First-principles data

* Fe4O11P2 [P-1]: r2SCAN+rVV10 largest atomic moment 3.84 μB, magnetisation 0.00 T, lead of parallel spins over the best other order -205 meV per magnetic atom
* Rh6MnB3 [P63mc]: r²SCAN net moment 0.00 μB per atom